Calculated properties

## beta-Si3N4, Pt at the Si position, charge -3, spin 1/2, about C1 symmetry, nucleus: N with 2 Si at 1.64 to 1.67 Å and 1 Pt at 2.00 Å, 2.0 Å from the atom with the most spin
HSE06 results
isotropic ¹⁴N hyperfine coupling a: 2.78 MHz
axial ¹⁴N hyperfine coupling b (A∥ = a + 2b): 1.71 MHz
quadrupole coupling eQVzz/h of ¹⁴N: -1.89 MHz
field-gradient asymmetry η: 0.39
net spin on the atom (in its Voronoi cell): 0.033 electrons
net s spin on the atom (in its PAW sphere): 0.001 electrons

## Si2N2O (space group Cmc21), Cu on Si's site, charge -2, spin 1/2, about C1 symmetry, nucleus: N with 2 Si at 1.65 Å and 1 Cu at 1.96 Å, 1.96 Å from the atom with the most spin
PBEsol on HSE06 geometries results
isotropic ¹⁴N hyperfine coupling a: 26.0 MHz
axial ¹⁴N hyperfine coupling b (A∥ = a + 2b): 4.77 MHz
quadrupole coupling eQVzz/h of ¹⁴N: -1.71 MHz
net spin on the atom (in its Voronoi cell): 0.097 electrons

## wurtzite GaN, Fe at the Ga position, charge 0, spin 5/2, about C3v symmetry, nucleus: N with 3 Ga at 1.94 to 1.95 Å and 1 Fe at 1.96 Å, 1.96 Å from the atom with the most spin, mean of 3 alike
PBEsol on HSE06 geometries results
isotropic ¹⁴N hyperfine coupling a: 4.09 MHz
axial ¹⁴N hyperfine coupling b (A∥ = a + 2b): 0.99 MHz
quadrupole coupling eQVzz/h of ¹⁴N: -0.74 MHz
net spin on the atom (in its Voronoi cell): 0.200 electrons

## 2H-AlN, N on the Al site, charge -1, spin 1/2, about Cs symmetry, nucleus: N with 1 N at 1.45 Å and 3 Al at 1.92 to 2.06 Å, 1.45 Å from the atom with the most spin, mean of 2 alike
DD-PBE0 on HSE06 geometries results
isotropic ¹⁴N hyperfine coupling a: 1.22 MHz
axial ¹⁴N hyperfine coupling b (A∥ = a + 2b): 5.96 MHz
quadrupole coupling eQVzz/h of ¹⁴N: 4.53 MHz
net spin on the atom (in its Voronoi cell): 0.105 electrons